First-principles data

According to PET-OMAD-S (machine-learned potential), MoW2Ta in Fm-3m (remark: without LO-TO splitting) has a highest-frequency Γ mode without LO–TO splitting of 216 cm-1.
At the DFT (PBEsol) level, GaNi7As2 in I4/mmm (remark: without LO-TO splitting) shows a highest-frequency Γ mode without LO–TO splitting of 298 cm-1.
According to PET-MAD-S 1.6 (machine-learned potential), V8Mo3 in C2/m (remark: without LO-TO splitting) has a highest-frequency Γ mode without LO–TO splitting of 269 cm-1.
At the DFT (PBEsol) level, V2CS in R-3m (remark: without LO-TO splitting) shows a highest-frequency Γ mode without LO–TO splitting of 712 cm-1.